First-principles data

Q: What does SevenNet-l3i5 (machine-learned potential) give for a (010)-oriented Cd₃Mg₂SeTe₄ surface (Cm) (6.9 Å thick layer)?
A: The surface energy is 0.26 J/m².

Q: What does DFT (PBE) give for the (11-20) surface of WC-type NbN (P-6m2) (10.3 Å film)?
A: The surface energy is 2.85 J/m².

Task: estimate the RPBE result for a (001)-oriented intermetallic NiFe surface (Cccm) (3.7 Å thick layer) (remark: doubtful: it includes the strain energy of another functional's geometry).
Answer: surface energy 2.41 J/m²

Task: estimate the MACE-MPA-0 (machine-learned potential) result for the (010) surface of SrSO3 (P21/m) (15.7 Å film).
Answer: surface energy 0.52 J/m²

Task: estimate the DFT (LDA) result for the (10-10) surface of wurtzite CdSe (P63mc) (7.4 Å film).
Answer: surface energy 0.38 J/m²

Q: What does DFT (PBE) give for a (001)-oriented rutile GeO₂ surface (P4₂/mnm) (7.3 Å thick layer)?
A: The surface energy is 2.02 J/m².

Task: estimate the DFT (LDA) result for a (112̄0)-oriented surface of zirconium titanium germanide (ZrTiGe₂) (P6̄m2) (7.9 Å thick layer) (remark: doubtful: it includes the strain energy of another functional's geometry).
Answer: surface energy 2.08 J/m²

Task: estimate the LAK result for a (100)-oriented alpha-cristobalite-like CO₂ surface (P4₁2₁2) (8.2 Å thick layer) (remark: doubtful: it includes the strain energy of another functional's geometry).
Answer: surface energy -0.36 J/m²

Task: estimate the MACE-MPA-0 (machine-learned potential) result for a (101̄0)-oriented Mo₃CP₂ surface (R32) (6.2 Å thick layer).
Answer: surface energy 2.04 J/m²

Q: What does DFT (PBEsol) give for a (100)-oriented In₂CuPS₂ surface (I4̄m2) (8.0 Å thick layer)?
A: The surface energy is 0.56 J/m².

Task: estimate the DFT (PBEsol) result for the (110) surface of MgZrRuIn (P4mm) (9.3 Å film).
Answer: surface energy 1.50 J/m²

Task: estimate the DFT (PBEsol) result for a (112̄0)-oriented Na₂HCl surface (R3̄m) (5.6 Å thick layer).
Answer: surface energy 0.36 J/m²

Q: What does revPBE+D3(BJ) give for a (110)-oriented intermetallic AuIn surface (P4/mmm) (15.6 Å thick layer) (remark: doubtful: it includes the strain energy of another functional's geometry)?
A: The surface energy is 0.99 J/m².

Q: What does DFT (PBEsol) give for a (001)-oriented intermetallic TiCu₂ surface (Cmcm) (4.4 Å thick layer)?
A: The surface energy is 1.81 J/m².

Experimentally, Cu (Fm-3m) has a mean surface energy of 1.67 J/m².
Q: What does MEAM (force field) give for the (0001) surface of hcp Cu (P63/mmc) (22.7 Å film)?
A: The surface energy is 1.15 J/m².

Q: What does DFT (LDA) give for a (110)-oriented surface of titanium tantalum carbide (TiTaC₂) (P4/mmm) (8.8 Å thick layer) (remark: doubtful: it includes the strain energy of another functional's geometry)?
A: The surface energy is 1.95 J/m².

Q: What does DFT (PBEsol) give for a (100)-oriented surface of indium aluminum arsenide (In₂Al₃As₅) (I4̄m2) (8.3 Å thick layer)?
A: The surface energy is 0.68 J/m².

Task: estimate the DFT (PBE) result for the (100) surface of Ag3Cl2Br (Immm) (8.0 Å film).
Answer: surface energy 0.24 J/m²

Task: estimate the MACE-MPA-0 (machine-learned potential) result for a (001)-oriented monoclinic Co₃Se₄ surface (10.6 Å thick layer).
Answer: surface energy 0.87 J/m²

Q: What does DFT (r2SCAN) give for the (010) surface of PtPdSi2 (Pmn21) (11.1 Å film)?
A: The surface energy is 1.65 J/m².

Task: estimate the DFT (r2SCAN) result for a (100)-oriented Pb₅Se₄Te surface (C2/m) (12.6 Å thick layer) (remark: doubtful: it includes the strain energy of another functional's geometry).
Answer: surface energy 0.42 J/m²

When Au (Fm-3m) is measured, the mean surface energy is 1.4 J/m² (solid-vapor).
Task: estimate the EAM (force field) result for a (111)-oriented fcc Au surface (7.1 Å thick layer).
Answer: surface energy 1.17 J/m²

Q: What does DFT (PBE) give for a (112̄0)-oriented surface of zirconium molybdenum nitride (ZrMoN₂) (P6̄m2) (6.0 Å thick layer)?
A: The surface energy is 1.58 J/m².

Q: What does PBE+D3(BJ) give for a (112̄0)-oriented Ga₂NAs surface (P3m1) (7.3 Å thick layer) (remark: doubtful: it includes the strain energy of another functional's geometry)?
A: The surface energy is 0.46 J/m².

Q: What does r2SCAN+D3(BJ) give for a (111)-oriented fluorite-type CuAl₂ surface (16.5 Å thick layer) (remark: doubtful: it includes the strain energy of another functional's geometry)?
A: The surface energy is 1.66 J/m².

Q: What does DFT (PBEsol) give for a (111)-oriented B32 ZnLi surface (14.0 Å thick layer)?
A: The surface energy is 1.52 J/m².

Q: What does DFT (r2SCAN) give for a (110)-oriented CsCl-type PdMn surface (4.3 Å thick layer) (remark: not the ground state; doubtful: it includes the strain energy of another functional's geometry)?
A: The surface energy is 1.36 J/m².

Q: What does DFT (PBEsol) give for the (110) surface of LaOF (F-43m) (10.2 Å film) (remark: doubtful: it includes the strain energy of another functional's geometry)?
A: The surface energy is 0.78 J/m².

Q: What does revPBE give for a (112̄0)-oriented CdHgSTe surface (R3m) (4.4 Å thick layer) (remark: doubtful: it includes the strain energy of another functional's geometry)?
A: The surface energy is 0.07 J/m².

Task: estimate the AM05 result for a (101̄0)-oriented surface of yttrium scandium nitride (YSc₂N₃) (P3̄m1) (8.4 Å thick layer) (remark: doubtful: it includes the strain energy of another functional's geometry).
Answer: surface energy 3.25 J/m²

Task: estimate the PET-OMAD-S (machine-learned potential) result for a (112̄0)-oriented In₃PSb₂ surface (P3m1) (8.9 Å thick layer).
Answer: surface energy 0.41 J/m²

Q: What does DFT (PBE) give for a (111)-oriented L12 MnPt₃ surface (6.8 Å thick layer)?
A: The surface energy is 1.66 J/m².